1. amorphous SiO2 with 4.1×10¹⁴ OH/cm², reaction O-H* + Ru(PhEt)(Et-chd) → O-Ru(PhEt)(Et-chd·H)* (Ru(PhEt)(Et-chd) = (1-ethyl-1,4-cyclohexadiene)(ethylbenzene)ruthenium) at a full inhibitor layer of trimethoxy(propyl)silane (bound by Si(nPr)(OMe)3 + H* → SiC5H13O2* + CH4O; 2.8 per nm²), less one molecule per cell,, 1.45 nm² cell: optB88-vdW//r2SCAN+rVV10 (remark: not checked against measurements; from a constrained structure, not a true saddle; one patch of a glass that a learned potential made; the slab has a lower form) ΔETS (vs. separated reactants) 0.88 eV, reaction barrier from the adsorbed state 2.22 eV, ETS(inhibited) − ETS(uninhibited), each at its best site 2.05 eV